We ran rev-vdW-DF2 on the band of the rock of CH3 bonded to N (one mode per cell) at the reacting site after the step O-H* + (O)2Hf(NEtMe)2* → (O)3Hf(NEtMe)* + HNEtMe (earlier: Hf(NEtMe)4 binds at O-H and loses NEtMe as HNEtMe, then the grafted group loses NEtMe as HNEtMe to another O-H) on a-SiO₂ (4.1 OH/nm²) (cell area 1.5 nm²) (remark: not checked against measurements; one small patch, and a learned potential made the glass; the product may have lower forms) and found that its infrared intensity per cell for polarization perpendicular to the surface is 0.2 km/mol.